DFT results

SnSr2S4 (Ama2, #40), uniaxial strain ∥ [100]: -1% | GLLB-SC (remark: doubtful) | hole mass (harmonic mean over directions) 1.025 m_e
TiGe3O6 (P4/mmm, #123) | GGA-PBEsol (remark: doubtful) | hole mass (harmonic mean over directions) 1.520 m_e
cubic double perovskite TaBiBa2O6, uniaxial strain ∥ [111]: +1% | GGA-PBE (remark: doubtful) | hole mass (harmonic mean over directions) 0.374 m_e
ZnPbO2 (P4mm, #99), uniaxial strain ∥ [110]: +2.4%, transverse dimensions constant | rev-vdW-DF2 (remark: doubtful) | hole mass (harmonic mean over directions) 0.838 m_e
Ta3LuO9 (P21/m, #11), (100)-plane biaxial strain: -1.5% | r²SCAN (remark: doubtful) | hole mass (harmonic mean over directions) 1.824 m_e
CoNbMo2O10 (P4mm) | optB88-vdW (remark: doubtful: the gap is so narrow that the bands may be inverted) | hole mass (harmonic mean over directions) 1.695 m_e
ordered Zr0.75Ti0.25O2 (Amm2, #38), at p = 12 GPa | mBJ (remark: doubtful) | hole mass (harmonic mean over directions) 2.056 m_e
Ga4In3P7 (R3m, #160) | GGA-PBE | hole mass (harmonic mean over directions) 0.213 m_e
HfZn2SiO6 (P21/c, #14) | LAK (remark: doubtful) | hole mass (harmonic mean over directions) 1.770 m_e
Ge2HfZrO6 (P4/mmm, #123) | GGA-PBEsol (remark: doubtful) | hole mass (harmonic mean over directions) 1.602 m_e
Sn2SiS4 (P21/c, #14) | rev-vdW-DF2 (remark: doubtful) | hole mass (harmonic mean over directions) 1.257 m_e
ZnMgSSe (P3m1, #156), (0001)-plane biaxial strain: +2% | GGA-PBE | hole mass (harmonic mean over directions) 0.480 m_e | energy relative to the unstrained cell 5.600 meV/atom | mean in-plane stress, positive in tension 1.954 GPa
SnGe3S2Se2 (Pm, #6), uniaxial strain ∥ [010]: +2.4%, transverse dimensions constant | rev-vdW-DF2 | hole mass (harmonic mean over directions) 0.665 m_e | energy relative to the unstrained cell 3.154 meV/atom | uniaxial stress, positive in tension 1.883 GPa
MgGeSe2 (P3m1, #156) | GLLB-SC | hole mass (harmonic mean over directions) 0.133 m_e
Mg3CdO4 (Pm-3m), -1% biaxial strain in the (001) plane | GLLB-SC (remark: doubtful) | hole mass (harmonic mean over directions) 0.786 m_e
Al2PbS4 (Cccm, #66) | GGA-PBE (remark: doubtful) | hole mass (harmonic mean over directions) 0.744 m_e
ordered Cd0.2Zn0.8Te (I-4m2, #119) | GGA-PBE | hole mass (harmonic mean over directions) 0.193 m_e
Sc3LuLa4O12 (P-1, #2), [010], [100] shear strain component = +4.5% | r²SCAN (remark: doubtful) | hole mass (harmonic mean over directions) 1.244 m_e
ordered MoS0.25Se1.75 (Cm, #8), uniaxial strain ∥ [010]: +0.8% | PBE+D3(BJ) | hole mass (harmonic mean over directions) 0.880 m_e | energy relative to the unstrained cell 0.618 meV/atom | uniaxial stress, positive in tension 1.385 GPa
Al2YScN4 (P4/mmm, #123) | AM05 | hole mass (harmonic mean over directions) 0.268 m_e
Ti3HfLa4O14 (R-3m, #166), (0001)-plane biaxial strain: -2.4% | GGA-PBE | hole mass (harmonic mean over directions) 0.669 m_e | energy relative to the unstrained cell 16.48 meV/atom | mean in-plane stress, positive in tension -8.295 GPa
NiZnTi2O6 (R3), -3% uniaxial strain along [1-100], other dimensions held | GGA-PBEsol (remark: doubtful) | hole mass (harmonic mean over directions) 2.210 m_e
Sc3AlN4 (P-6m2) | GGA-PBEsol | hole mass (harmonic mean over directions) 0.369 m_e
GeS2 (Ibam, #72), (001)-plane biaxial strain: +1.2% | SCAN | hole mass (harmonic mean over directions) 1.975 m_e
ordered Cd0.2Mg0.8O (I-4m2, #119), biaxially strained by +1.6% in the (001) plane, cell otherwise fixed | GGA-PBEsol (remark: doubtful) | hole mass (harmonic mean over directions) 1.411 m_e
GaAlN2 (Pmn21), +0.8% biaxial strain in the (001) plane | DFT-LDA | hole mass (harmonic mean over directions) 0.567 m_e
Sn3SiC4 (P-43m), -0.5% biaxial strain in the (001) plane | GGA-PBE | hole mass (harmonic mean over directions) 0.502 m_e
Ti2LaNaO6 (Fm-3m, #225) | r²SCAN (remark: doubtful) | hole mass (harmonic mean over directions) 1.324 m_e
TaPb2ScO6 (Amm2, #38) | rev-vdW-DF2 | hole mass (harmonic mean over directions) 0.584 m_e
Al4P2AsSb (Amm2) | GGA-PBE | hole mass (harmonic mean over directions) 0.261 m_e | shear modulus (Hill average) 39.33 GPa | Young's modulus (Hill average) 98.89 GPa | Poisson's ratio (Hill average) 0.257 | Vickers hardness (empirical estimate) 5.939 GPa
Mo2W2SSe7 (Cm, #8) | GGA-PBEsol | hole mass (harmonic mean over directions) 0.854 m_e
ordered MoS1.5Te0.5, 2D slab, isotropic in-plane strain of -3% | GGA-PBEsol | hole mass (harmonic mean over directions) 3.047 m_e | energy relative to the unstrained cell 28.27 meV/atom | mean in-plane stress, positive in tension -5.205 N/m